DFT results

Pt5PdGe2Si (Amm2), +1.5% uniaxial strain along [010]; PET-OMat-S (machine-learned potential); average volume per atom 15.5 A^3/atom